{"formula": "NH2/NH-terminated β-Si3N4(0001) (6.0 NH2 nm⁻², 6.0 NH nm⁻²)", "case": "band of the rock of NH2 bonded to Si (mixed with the Si-N stretch of NH bonded to Hf and Si; the lower in wavenumber of 2 such; one mode per cell) at the reacting site after the step N-H* + HfCp(NMe2)3 → N-Hf(C5H5)(NMe2)2* + HNMe2, slab model with a cell area of 1.5 nm²", "xc": "r2SCAN+rVV10", "remark": "such values missed their lab check in r2SCAN+rVV10; the product may have lower forms", "harmonic wavenumber [cm-1]": 878}
{"formula": "hydroxylated α-cristobalite SiO2(101) (single silanols, 4.9 OH/nm²)", "case": "band of the rock of NH2 bonded to Hf (mixed with the Hf-N stretch of NH2 bonded to Hf; 2 modes per cell) at the reacting site after the step O-HfBr3* + NH3 → O-HfBr2(NH2)* + HBr (earlier: HfBr4 binds at O-H and loses Br as HBr), slab model with a cell area of 1.6 nm²", "xc": "rev-vdW-DF2", "remark": "such values missed their lab check in r2SCAN+rVV10; the product may have lower forms; less sure, as it couples to atoms that were held", "harmonic wavenumber (intensity-weighted mean) [cm-1]": 583}
{"formula": "clean Si(001)-2×1", "case": "band of the antisymmetric Sn-H stretch of SnH2 bonded to Ge (one mode per cell) at the reacting site after the step SnH4(g) → SnH3* + H* (at neighbouring atoms of two dimers in one row (bare Si and bare Ge)), 2.4 nm² cell", "xc": "r2SCAN+rVV10", "remark": "the product may have lower forms", "harmonic wavenumber [cm-1]": 1898, "anharmonic wavenumber (Morse estimate) [cm-1]": 1832, "harmonic wavenumber with D in place of H [cm-1]": 1349}
{"formula": "gallium nitride", "case": "defect pair of interstitial Be and Fe on the Ga site, charge 0, Cs symmetry, local vibrational mode: the 2nd highest of 4 found about its light atoms", "xc": "RPBE at r2SCAN's lattice", "remark": "may lie within the host's longitudinal optical band", "harmonic wavenumber [cm-1]": 774}
{"formula": "ferroelectric orthorhombic hafnium oxide", "case": "defect pair of N on the O site and C on the O site, charge +1, at a 4-fold site of O, C1 symmetry, local vibrational mode: the only one, mainly a stretch of N-C", "xc": "r²SCAN", "remark": "its lab check passed, but had no case like this", "harmonic wavenumber [cm-1]": 1344, "harmonic wavenumber (¹⁵N in place of ¹⁴N at the defect's N) [cm-1]": 1324, "harmonic wavenumber (¹³C in place of ¹²C at the defect's C) [cm-1]": 1316}
{"formula": "hydroxylated (001) face of monoclinic-phase ZrO2 with bridge-bonded OH at an areal density of 7.5 nm⁻²", "case": "band of the Mo-O stretch of O bonded to Mo (one mode per cell) at the reacting site after the step O-H* + MoO2Cl2 → O-MoO2Cl* + HCl, slab model with a cell area of 1.1 nm²", "xc": "GGA-PBEsol", "remark": "such values missed their lab check in r2SCAN+rVV10; the product may have lower forms", "harmonic wavenumber [cm-1]": 977}
{"formula": "bare tungsten (110) substrate", "case": "band of the antisymmetric N-C stretch of CH3 bonded to N (mixed with the rock of CH3 bonded to N; the lower in wavenumber of 2 such; one mode per cell) at the reacting site after the step SiMe3(NMe2) → SiMe3* + NMe2*, slab model with a cell area of 1.1 nm²", "xc": "rev-vdW-DF2", "remark": "such values missed their lab check in r2SCAN+rVV10; the product may have lower forms", "harmonic wavenumber [cm-1]": 987}
{"formula": "amorphous InGaZnO4 with 6.9 OH per nm²", "case": "band of the Ga-O stretch of O bonded to Ga and Mo (mixed with the Mo-O stretch of O bonded to Ga and Mo; one mode per cell) at the reacting site after the step O-MoO2Cl* + H2O → O-MoO2(OH)* + HCl (earlier: MoO2Cl2 binds at O-H and loses Cl as HCl), 1.2 nm² cell", "xc": "rev-vdW-DF2", "remark": "such values missed their lab check in r2SCAN+rVV10; one small patch, and a learned potential made the glass; the product may have lower forms", "harmonic wavenumber [cm-1]": 494}